According to r2SCAN, IrTaTiW in F-43m, no. 216 has an incompressibility of 255 GPa. At the r2SCAN level, CuF6Te in P-1, no. 2 shows an incompressibility of 16 GPa. According to r²SCAN+U, manganese(III) hydrogen pyrophosphate (MnHP2O7) in P2_1/c, no. 14 has an incompressibility of 40 GPa. According to r2SCAN, Pd2CuAg in P4/mmm has an incompressibility of 153 GPa.